DFT results

At the TASK level, Si_i near the SiO₂/Si₃N₄ interface (interface 1, 2.4 Å into a-Si₃N₄, bonds to 2 N + 1 O + 1 Si (q = +2) and to 2 N + 1 Si (q = -2)) (remark: one site in one model; the glass itself may hold the carrier; includes a wider rearrangement of the stack; the same calculation in HSE06 missed its lab check) shows a transition level above valence band of amorphous Si3N4 (+2/+1) of 0.44 eV.